Simulation summary

We ran LAK on r2SCAN geometries on an H atom (neighbours Ga at 1.64 Å (which has 4 O), In at 2.16 Å (5 O); nearest O at 2.61 and 2.66 Å) at an O vacancy holding one H (charge 0; as H on metal; the missing O was bonded to 3 In and 1 Ga; nearest metals Ga at 1.8 Å, In at 2.3 Å, In at 2.5 Å, In at 2.8 Å and In at 3.5 Å) in amorphous In-Ga-Zn oxide (In:Ga:Zn = 10:1:1) (remark: a learned potential made the glass; it may ionize in a larger cell; this form is never the stable one in HSE06) and found that its net s spin on the atom (in its PAW sphere) is 0.006 electrons.
We ran LAK on r2SCAN geometries on an In atom (neighbours O at 1.98, 2.03, 2.09 and 2.12 Å; nearest metal In at 3.22 Å; 5.45 Å from the defect) at an O vacancy (charge +1; the missing O was bonded to 2 In and 1 Zn; nearest metals In at 2.1 Å, Zn at 2.4 Å, Zn at 2.8 Å, Zn at 3.7 Å and Ga at 4.0 Å) in amorphous InGaZnO4 of low density (4.75 g/cm³) (remark: a learned potential made the glass; this form is never the stable one in HSE06) and found that its net s spin on the atom (in its PAW sphere) is 0.000 electrons, its net p spin on the atom (in its PAW sphere) is 0.001 electrons and its net d spin on the atom (in its PAW sphere) is 0.001 electrons.